Simulation summary

r2SCAN predicts that trigonal chromium tantalum sulfide Cr2Ta2S7 (P3, No. 143) has a magnetization M of 0.18 Bohr magnetons per atom.